First-principles data

Formula; Symmetry; System; Theory; Remark; Result
cupric oxide (CuO); No. 131; temperature: 300, mass of: O, mass: 4.0; Boltzmann equation in r2SCAN+U, with O's mass set to 4; without scattering by spins; "orientation-averaged phonon thermal conductivity at room temperature from the Boltzmann transport equation using r²SCAN+U and a modified mass for one element 82.94 W m⁻¹ K⁻¹; κL along the highest-κL direction with one element's mass modified (BTE, r²SCAN+U, 300 K) 99.89 W m⁻¹ K⁻¹; r2SCAN+U BTE phonon thermal conductivity κph in the direction of poorest heat conduction at room temperature, with one element's atomic mass changed 49.05 W m⁻¹ K⁻¹; κL,max/κL,min at room temperature with the mass of one element modified (r²SCAN+U, BTE) 2.04; average isotopically pure lattice thermal conductivity at room temperature (BTE, r2SCAN+U, atomic mass of one element modified) 91.17 W m⁻¹ K⁻¹; lattice thermal conductivity along the a axis at room temperature from the Boltzmann transport equation using r²SCAN+U, with the mass of one element altered 99.89 W m⁻¹ K⁻¹"
TiPdAs; No. 189; -; r2SCAN+rVV10; -; theoretical band gap 0.00 eV
PbSnGeTe3; Cm; -; HSE; -; theoretical band gap 0.80 eV
AcCoC2; No. 76; -; r²SCAN; -; magnetic moment 0.00 μB/atom